formula  case  functional  remark  result
Co in place of Al at the Σ = 3 (112) symmetric tilt grain boundary (tilt axis [1-10]) in L1_2 Al3Sc  solute on the Al site 1.8 Å away from the interface plane, boundary area of 1.64 nm² per solute atom  DFT-r2SCAN  not checked against measurements  E_seg relative to a substitutional site in bulk Al3Sc (negative if bound) 0.11 eV
Cu_Sc at the Al3Sc(111)//Ru(0001) CSL interface  on the most compressed Sc site, 1 solute/0.87 nm², 3:13 surface cells, twisted by 16.1°, Ru strained by 2.7% and 2.7% in plane  DFT-r2SCAN  not checked against measurements; an idealized interface, with no sites tried inside the Ru  E_seg relative to a substitutional site in bulk Al3Sc (negative if bound) -0.94 eV
Co_Sc at the Al3Sc(111)//Ti(0001) CSL interface  areal solute density 1/0.87 nm⁻², commensurate 1:4 surface cells, θ = 0°, ε(Ti) = -1.6%, -1.6%  DFT-r2SCAN  not checked against measurements; an idealized interface, with no sites tried inside the Ti  E_seg,min (from a substitutional site in bulk Al3Sc, negative if bound) -1.24 eV
substitutional Ru on the Sc sublattice at the Al3Sc(111)/bilayer graphene coincidence interface  solute coverage of one atom per 0.87 nm², surface unit cells matched 3:16, relative rotation 30°, 1.8% and 1.8% strain on graphene  RPBE+D4  not checked against measurements; an idealized interface, with no sites tried inside the graphene  E_seg,min (from a substitutional site in bulk Al3Sc, negative if bound) -0.94 eV